Calculated properties

When the band of the antisymmetric Ga-C stretch of CH3 bonded to Ga (2 modes per cell) at the reacting site after the step Hf-O-H* + GaMe3 → Hf-O-GaMe2* + CH4 (earlier: HfCl4 binds at O-H and loses Cl as HCl, then H2O replaces the grafted group's Cl with OH, releasing HCl (three times)) on α-cristobalite SiO2(101) surface with 4.9 single silanol groups per nm² (1.6 nm² surface cell) is calculated with r2SCAN+rVV10 (remark: not checked against measurements; the product may have lower forms; less sure, as it couples to atoms that were held), the out-of-plane IR intensity per cell is 19 km/mol.